DFT results

With PBE0-D3(BJ), we obtain for gaseous [Al(OSiMe3)3]2 a molecular dipole of 1.18 D, a HOMO level of -7.64 eV, a calculated ΔE_HOMO-LUMO of 7.20 eV, an E_ZPVE of 1832.7 kJ/mol, a standard-state entropy at 298 K of 1267 J/(mol K) and a harmonic ν̃ of the most intense IR band of 873 1/cm.

With PBEsol on rescaled r2SCAN geometries, we obtain for a freestanding 1.77-nm-thick (100)-oriented thin film of CoSi2 (cobalt disilicide) (space group Fm-3m) (13 atomic planes thick, silicon outermost on each side) a N(E_F) of 0.412 states/(eV atom).